DFT results

RPBE on rescaled PBEsol geometries run on Ni (Fm3̄m), Cd impurity on the (111) surface, Cd adatom bound to the {100}-microfaceted (A) step of unreconstructed (557), terrace width 12.0 Å, Cd spacing 7.3 Å along the step finished: Cd magnetic moment = 0.0 μB